Calculated properties

formula & case & method & remark & ¹⁷O quadrupolar coupling constant C_Q [MHz] \\
\hline
glassy InGaZnO$_4$ & O atom (bonded to 3 In and 1 Zn; 3.98 Å from the defect) at interstitial H (charge +1; as a hydroxyl; nearest metals Ga at 2.5 Å, Ga at 2.6 Å, In at 2.6 Å, Ga at 2.9 Å and Zn at 3.1 Å) & LAK on r2SCAN geometries & such values missed their lab check; a learned potential made the glass & -1.95 \\